Si (Fd-3m), undissociated screw dislocation with interstitial S at its core,, Burgers vector 1/2⟨110⟩, line along ⟨110⟩, core structure: glide set, reconstructed with a double period, one defect per 15.4 Å of line / HSE06 on r²SCAN geometries (remark: the same calculation in r2SCAN missed its lab check) / binding energy to the dislocation (positive if they attract, Fermi level 0.22 eV above the valence band) 2.91 eV / binding energy to the dislocation (positive if they attract, Fermi level 0.95 eV above the valence band) 2.91 eV
SiC (F-43m), Si-site Mg in the core of the 30° Si-core Shockley partial, Burgers vector 1/6⟨112⟩, line along ⟨110⟩, glide plane (111), core structure: glide set, with its core atoms paired along the line, one defect per 12.3 Å of line / r2SCAN (remark: this method missed its lab check in Si) / binding energy to the dislocation (positive if they attract, Fermi level 0.49 eV above the valence band) 2.67 eV / binding energy to the dislocation (positive if they attract, Fermi level 1.72 eV above the valence band) 0.94 eV